crystal, space group, case, functional, remark, result
polar Pca2_1 ZrO2(111) slab between the (0001) faces of two ruthenium electrodes shorted together, -, "6 cation planes thick, hcp Ru strained to fit the film, abrupt single-domain model, polarization counted from cubic fluorite, with 1/2 O added for each outermost cation at its top interface, polarized toward the top interface", TASK on r2SCAN+rVV10 geometries, not checked against measurements, out-of-plane electric field in the film (negative if it opposes the polarization) 4.0 MV/cm
Mg at the Σ3 (112)[1-10] coherent twin boundary in bcc W, -, "substitutional at W site, 1.36 solute atoms/nm²", r2SCAN + Landauer transport, this method missed its lab check on pure metals' clean boundaries; the functionals differ widely on the added resistance; may not be converged, specific resistance added to the clean boundary's 0.205 fΩ m²; specific resistance 1.20 fΩ m²; mean electron reflection probability 50.2 %; Landauer conductance per area 0.4177 ×10¹⁵ S/m²
alpha-Al2O3, R-3c, "Zr on Al's site next to Zr on Al's site, charge -1, spin 1/2, about Ci symmetry, nucleus: Al with 6 O at 1.83 to 2.11 Å, 2.77 Å from the atom with the most spin, mean of 2 alike", PBEsol on HSE06 geometries, the isotropic part lacks core polarization, isotropic ²⁷Al hyperfine coupling a 5.96 MHz; axial ²⁷Al hyperfine coupling b (A∥ = a + 2b) 0.74 MHz
β-Si3N4(0001) with 6.0 NH2/nm² and 6.0 NH/nm², -, "band of the antisymmetric N-H stretch of weakly hydrogen-bonded NH2 bonded to Hf and Si (one mode per cell) at the reacting site before the step N-HfCl2(NH2)* + NH3 → N-HfCl(NH2)2* + HCl (earlier: HfCl4 binds at N-H and loses Cl as HCl, then NH3 replaces the grafted group's Cl with NH2, releasing HCl), cell area 1.5 nm²", rev-vdW-DF2, not checked against measurements, "infrared intensity (per cell, field normal to the surface) 6.6 km/mol"
cubic CdTe, -, "point defect Cd_Te, charge +2, atom: Cd with 4 Cd at 3.32 to 3.44 Å, part of the defect", HSE06 ΔSCF on r2SCAN geometries, "such values missed their lab check, which had only other elements", core-level Cd 3d binding-energy shift (relative to the perfect crystal) 1.35 eV
a-Ti36Al54N10, -, "quenched from the melt, no thermal motion", PBEsol + Kubo-Greenwood, the same calculation in r2SCAN missed its lab check on glasses; a learned potential made the glass, residual resistivity 177 μΩ cm
gaseous InMe3(PH3), -, name: trimethyl(phosphine)indium, G0W0@ωB97X-D3(BJ)//ωB97X-D3(BJ), not checked against measurements, "binding energy of occupied level 8 (counted from the highest, with levels of like energy grouped) 21.9 eV; binding energy of occupied level 9 (counted from the highest, with levels of like energy grouped) 22.9 eV; binding energy of occupied level 10 (counted from the highest, with levels of like energy grouped) 23.1 eV"
α-quartz GeO2, -, "nearest-neighbor N_O–Al_Ge pair, charge +1, spin 1/2, about C1 symmetry, nucleus: Ge with 4 O at 1.71 to 1.77 Å, 4.21 Å from the atom with the most spin", hybrid DFT (HSE06), the isotropic part lacks core polarization, isotropic ⁷³Ge hyperfine coupling a -4.23 MHz; axial ⁷³Ge hyperfine coupling b (A∥ = a + 2b) -0.36 MHz